Calculated properties

inward diffusion of P at the Si-terminated IrSi(011) surface, axes b < a < c, 1.3 P atoms/nm², from its most stable site on the surface to that up to 2.15 Å deep | r2SCAN+rVV10 + harmonic transition-state theory on rescaled rev-vdW-DF2 geometries and vibrations (remark: not checked against measurements; a lower route may have been missed; the saddle leads to a state with a displaced host atom) | log10 of the rate constant in s⁻¹ (200 °C) -14.1 | log10 of the rate constant in s⁻¹ (300 °C) -9.5 | log10 of the rate constant in s⁻¹ (400 °C) -6.3
outward diffusion of N at the Si/Ti-terminated TiSi(210) surface, axes b < c < a, the most weakly bound atom of an adsorbed layer of 10.3 N atoms/nm² (10 per cell), with the others left on the surface, from its most stable site up to 2.15 Å deep to that on the surface | r2SCAN+rVV10 + harmonic transition-state theory on rescaled rev-vdW-DF2 geometries and vibrations (remark: not checked against measurements; the layer reconstructs the surface, and other reconstructions may be lower) | log10 of the rate constant in s⁻¹ (200 °C) -8.4 | log10 of the rate constant in s⁻¹ (300 °C) -4.6 | log10 of the rate constant in s⁻¹ (400 °C) -2.0
inward diffusion of F at the Al-terminated θ-CuAl2(001) surface, the most weakly bound atom of an adsorbed layer of 9.6 F atoms/nm² (7 per cell), with the others left on the surface, from its most stable site up to 2.15 Å deep to that 2.15 to 5 Å deep | rev-vdW-DF2 + harmonic transition-state theory (remark: not checked against measurements; the layer reconstructs the surface, and other reconstructions may be lower; a whole plane shifted sideways, so it may depend on the slab's size; metastable, as a structure with a displaced host atom lies lower; a lower minimum on the outer side makes the barrier from there higher; the saddle leads to a state with a displaced host atom) | log10 of the rate constant in s⁻¹ (200 °C) 6.8 | log10 of the rate constant in s⁻¹ (300 °C) 7.9 | log10 of the rate constant in s⁻¹ (400 °C) 8.6
SiOₓ glass (x = 1.5, simulated as Si₄₄O₆₆), reaction Si-Si + HCl → Si-Cl + H-Si of one molecule with one Si-Si bond, representative site, bond length 2.31 Å, first shell of attacked Si: 1 O + 3 Si, first shell of leaving Si: 3 O + 1 Si at 105°, 111°, 116° to the bond | transition-state theory on r2SCAN+rVV10 (remark: not checked against measurements; the glass is a bond-switching model; other bonds change too; may be several orders of magnitude too high; no tunnelling or back reaction) | log10 of the rate constant in s⁻¹ (once the molecule is beside the bond, 25 °C) -16.9 | log10 of the rate per bond in s⁻¹ (in equilibrium with the gas at 1 bar, 25 °C) -19.3
inward hopping of B at the Cu (100) facet, B areal density 1.7 nm⁻², initial state: most stable surface site, final state: most stable subsurface site no deeper than 2.15 Å | RPBE + harmonic transition-state theory on rescaled rev-vdW-DF2 geometries and vibrations (remark: not checked against measurements) | log10 of the rate constant in s⁻¹ (200 °C) 7.7 | log10 of the rate constant in s⁻¹ (300 °C) 8.6 | log10 of the rate constant in s⁻¹ (400 °C) 9.3
amorphous SiOCN with 11 at.% H (Si₄₀O₄₀N₁₈C₁₀H₁₄ model), reaction Si-N + H2S → Si-SH + H-N of one molecule with one Si-N bond, cleavage of one typical 1.74 Å bond between the attacked Si (bonded to 2 O, 2 N) and N (bonded to 3 Si, at 107° and 124° to the cleaved bond) | transition-state theory on r2SCAN+rVV10 (remark: not checked against measurements; the glass is a bond-switching model; may be several orders of magnitude too high; rough, as the saddle's unstable mode wasn't resolved; no tunnelling or back reaction) | log10 of the rate constant in s⁻¹ (once the molecule is beside the bond, 25 °C) -35.9 | log10 of the rate per bond in s⁻¹ (in equilibrium with the gas at 1 bar, 25 °C) -35.9
outward diffusion of O at the stepped Ir(211) surface, the most weakly bound atom of an adsorbed layer of 5.5 O atoms/nm² (4 per cell), with the others left on the surface, from its most stable site 2.15 to 4.3 Å deep to that up to 2.15 Å deep | rev-vdW-DF2 + harmonic transition-state theory (remark: not checked against measurements) | log10 of the rate constant in s⁻¹ (200 °C) -8.2 | log10 of the rate constant in s⁻¹ (300 °C) -4.4 | log10 of the rate constant in s⁻¹ (400 °C) -1.8
amorphous Zr2Al2O7, reaction Zr-O + NH3 → Zr-NH2 + H-O of one molecule with one Zr-O bond, at one 2.17 Å bond picked as typical, with the attacked Zr bonded to 7 O, and the leaving O to 1 Al and 2 Zr at angles of 97° and 107° to the bond | transition-state theory on r2SCAN+rVV10 (remark: not checked against measurements; a learned potential made the glass; other bonds change too; may be several orders of magnitude too high; the search is unsure in glasses with a metal; includes the molecule's move from another atom, where it may react more easily; rough, as the saddle's unstable mode wasn't resolved; the attacked bond doesn't fully break; no tunnelling or back reaction) | log10 of the rate constant in s⁻¹ (once the molecule is beside the bond, 25 °C) -21.4